ZnRu4V2Si (P4/nmm), +4.5% (100) biaxial strain, out-of-plane dimension fixed
functional: r²SCAN
mean density of states in a window of roughly ±0.4 eV centred on EF: 0.354 states/eV per atom
average of the two in-plane principal stresses (tension taken as positive): 21.14 GPa